Calculated properties

Si(111):OH (1 ML OH on the top Si atoms) after substitution of 2.6 OH nm⁻² by F, removal of one surface atom as SiF(g), in-plane supercell area: 1.15 nm2; HSE06//r2SCAN+rVV10 (remark: not checked against measurements; an upper bound); removal energy at the easiest site found, with any ligands taken from the surface 6.09 eV
non-crystalline In–Ga–Zn oxide with [In]:[Ga]:[Zn] = 1:3:6, Ga atom (neighbours O at 1.80, 1.84 and 1.91 Å; H at 1.60 Å; nearest metal Zn at 2.72 Å; 1.6 Å from the defect) at an O vacancy holding two H (charge 0; as two H on metals; the missing O was bonded to 2 Ga and 1 Zn; nearest metals Ga at 1.8 Å, Ga at 1.9 Å, Zn at 2.5 Å, Ga at 2.6 Å and Zn at 3.2 Å); LAK ΔSCF on r2SCAN geometries (remark: not checked against measurements; a learned potential made the glass); ΔEB(Ga 2p) with respect to the pristine-film Ga average 0.45 eV
ZB ZnO containing 4.17% cobalt (cation basis), stress-free, Zn₄₆Co₂O₄₈ SQS supercell, one configuration; r2SCAN+rVV10 (remark: not checked against measurements; a structure has almost no gap, so the k-mesh may be too coarse); energy difference from the wurtzite phase, E − E_wurtzite 16.8 meV per formula unit
splitting of SiClCH₃* into CH₃* + SiCl* on the mixed silicon/titanium-terminated Ti₅Si₃(0001) surface; harmonic transition-state theory on r2SCAN+rVV10//rev-vdW-DF2 (remark: the same calculation in rev-vdW-DF2 missed its lab check on barriers; run without spin, with rev-vdW-DF2's change with spin added; the program warned about an electronic state); 200 °C forward rate constant, log10(k/s⁻¹) -1.2; 300 °C forward rate constant, log10(k/s⁻¹) 1.4; 400 °C forward rate constant, log10(k/s⁻¹) 3.3; common logarithm of the rate constant of the back reaction in s⁻¹ per site, at 300 °C and unit coverages -0.3